Compound & Symmetry & System & Theory & Remark & Result & measured \\
\hline
CoCu2 & No. 164 & +1.5% isotropic strain within the (0001) plane & PET-OMat-S (machine-learned potential) & - & total energy per atom referenced to zero strain 5.124 meV per atom; average in-plane stress (tensile positive) 4.631 GPa & - \\
Na3TaSeTe3 & No. 160 & - & MVS & - & direction-averaged hole mass mh (harmonic mean) 0.464 m0 & - \\
Zr4PtIn3 & P4/mmm & - & PBEsol & - & incompressibility 113 GPa & - \\
Nb6V & No. 148 & +1.5% isotropic strain within the (0001) plane & PBEsol & - & cell volume per atom 17 A^3/atom & - \\
WMnFeGa & No. 216 & - & AM05 & - & electronic density of states near the Fermi level (within about 0.2 eV) 0.161 states/eV per atom; avg. Fermi velocity vF 3.119 10⁵ m/s & - \\
cadmium(II) oxide & No. 186 & - & RPA@r2SCAN & - & enthalpy of formation -1.2 eV per atom & CdO (cubic, Fm-3m): formation enthalpy = -258.4 kJ/mol, or -1.339 eV/atom (298 K) \\
ScTiNO2 & No. 74 & - & r²SCAN & doubtful: the gap is so narrow that the bands may be inverted & direction-averaged hole mass mh (harmonic mean) 0.218 m0 & - \\
IrCo3 & Imm2 & +1.6% biaxial strain in the (001) plane & PBEsol & - & distance from Co to its farthest first-shell neighbor 2.614 Å; relative change in the (001) interplanar spacing -1.118 % & - \\
LaScO2Se & No. 63 & +1.2% uniaxial strain parallel to [100] & HSE06 & - & distance from La to its farthest first-shell neighbor 2.405 Å; mean transverse strain ε_trans -0.288 % & - \\
Ca6HfS8 & No. 225 & - & HSE06 & - & cell volume per atom 24 A^3/atom & - \\
1:2 ordered perovskite barium nickel niobate & - & - & r²SCAN & doubtful & effective mass of electrons 1.16 m0 & - \\
NiPtTe10 & C2/m & +1% biaxial strain in the (001) plane & PBEsol+DMFT & - & largest screened d-shell local moment in the paramagnetic phase 0.105 μB; maximum instantaneous local moment of a d shell 1.022 μB; effective mass enhancement 1.067 & - \\
C15H15N3O2 & No. 2 & at 3 GPa & vdW-DF-C09 & - & direction-averaged hole mass mh (harmonic mean) 2.230 m0 & - \\
Mn2IrRh2PtAl2 & P-4m2 & P-4m2 order with 100% unlike pairs & LDA & - & computed energy band gap 0.0 eV & - \\
C18H18Br2N2O2 & No. 2 & at 1 GPa & rVV10 & doubtful & effective mass of electrons 3.21 m0 & - \\
Bi2InS4I & No. 12 & +3% biaxial strain in (001), no Poisson relaxation & PBEsol & - & effective mass of electrons 0.37 m0 & - \\
Ir4CuPd3 & No. 42 & - & LDA & - & electronic density of states near the Fermi level (within about 0.2 eV) 1.232 states/eV per atom & - \\
LaAgPb & No. 186 & - & PET-MAD-S 1.6 (machine-learned potential) & - & enthalpy of formation -0.6 eV per atom & - \\
NiSe2 & P63/mmc & - & HSE06 & doubtful: it includes the strain energy of another functional's geometry & enthalpy of formation -0.1 eV per atom & NiSe2 (Pa-3): formation enthalpy = -108.78 kJ/mol, or -0.37582 eV/atom \\
Cd4SSeTe2 & No. 65 & - & r²SCAN & - & electronic density of states near the Fermi level (within about 0.2 eV) 0.257 states/eV per atom & - \\
SnO2 & Fd-3m & +4.5% shear strain between [110] and [001] & PBEsol & - & effective mass of electrons 0.32 m0 & unstrained SnO2 (rutile, P42/mnm): electron mass = 0.24 m_e \\
Ru2Co3Si10 & No. 166 & at 2.5 GPa & r²SCAN & - & cell volume per atom 13 A^3/atom & - \\
NbVN & P4/nmm & - & BEEF-vdW & - & frequency of the lowest Γ-point optical mode (negative values denote imaginary frequencies) 138.7 1/cm & - \\
Na2AgBiS4 & No. 112 & P-4 ordering, 67% unlike pairs & PET-OMAD-S (machine-learned potential) & - & incompressibility 31 GPa & - \\
NaBa2O6At & No. 225 & -3.6% uniaxial strain parallel to [001] & PBEsol & - & cell volume per atom 15 A^3/atom & - \\
Zr5Au3 & No. 123 & - & PBEsol & - & cell volume per atom 20 A^3/atom & - \\
Cr3Ge & No. 225 & -1% isotropic strain within the (111) plane & r²SCAN & - & total magnetic moment per atom 0.5 μB/atom & - \\
ScSnIO6 & No. 149 & - & r²SCAN & doubtful & direction-averaged hole mass mh (harmonic mean) 1.555 m0 & - \\
ReRu2Sb & No. 139 & - & HSE06 & - & computed energy band gap 0.0 eV & - \\
CaRu2BPb2 & No. 123 & - & WC & - & electronic density of states near the Fermi level (within about 0.2 eV) 0.355 states/eV per atom & - \\
strontium stannate & No. 74 & +3.6% uniaxial deformation along [010], cell otherwise fixed & PBEsol+D3(BJ) & - & total energy per atom referenced to zero strain 12.85 meV per atom; tension-positive uniaxial stress 8.147 GPa & - \\
C10H6O6 & No. 15 & at 3 GPa & r2SCAN+D3(BJ) & - & distance from O to its farthest first-shell neighbor 1.366 Å; dilatation ΔV/V -12.42 % & - \\